Computed values

Within PET-OMat-S (machine-learned potential), NbTaVC₃ (No. 8) is found to have a configurational energy relative to the ordered C2/m structure containing 67% unlike pairs of -1.745 meV per atom.